{"compound": "gas-phase silyl group transfer between WOF₄ and Si₂Cl₆ producing WO(SiCl₃)F₃ and SiCl₃F", "method": "transition-state theory with Eckart tunneling on r2SCAN-D4//ωB97X-D3(BJ)", "remark": "not checked against measurements", "log₁₀[k_∞(100 °C)/(cm³ molec⁻¹ s⁻¹)]": -38.3, "log₁₀[k_∞(200 °C)/(cm³ molec⁻¹ s⁻¹)]": -33.5, "log₁₀[k_∞(300 °C)/(cm³ molec⁻¹ s⁻¹)]": -30.3, "log₁₀[k_∞(400 °C)/(cm³ molec⁻¹ s⁻¹)]": -28.1}
{"compound": "oxygen-vacancy–hydrogen complex near the interface of m-HfO₂(001) grown on a-SiO₂", "system": "interface 1, 2.5 Å deep in the monoclinic HfO₂", "method": "TASK", "remark": "one site in one model; a metastable level in HSE06; the passivant doesn't stay bonded at the defect; a nearby site is lower; a lower state of another sort isn't counted; its depth differs with its charge; the same calculation in HSE06 missed its lab check", "thermodynamic transition level ε(+2/+1) referenced to the valence band maximum of monoclinic HfO₂ [eV]": 1.38}
{"compound": "Be-doped GaAlAs₂ (P-4m2, 6.25% of Ga sites substituted, 6.8×10²⁰ cm⁻³)", "system": "ordered alloy, periodically repeated neutral dopants, lattice constants fixed at the undoped r2SCAN values, no SOC", "method": "TASK on r2SCAN geometries", "remark": "not checked against measurements", "calculated host E_g without dopants [eV]": 1.996}
{"compound": "amorphous phase of In-Ga-Zn-O with 5:1:3 cation stoichiometry", "system": "O atom (bonded to 2 Ga and 1 Zn; 3.90 Å from the defect) at interstitial H (charge -1; as H on metal; nearest metals Zn at 1.7 Å, In at 1.9 Å, Zn at 2.5 Å, Ga at 2.9 Å and In at 3.2 Å)", "method": "r2SCAN", "remark": "not checked against measurements; a learned potential made the glass; usually not the lowest form at this charge; without the cell's charged background, about 0.2 eV higher per unit of positive charge; with the core hole its sign may differ", "O 1s BE shift (initial state only) vs. mean O BE of the defect-free film [eV]": 0.73, "initial-state O 1s core-level shift (CLS) from the same atom's binding energy in the pristine structure [eV]": 0.02}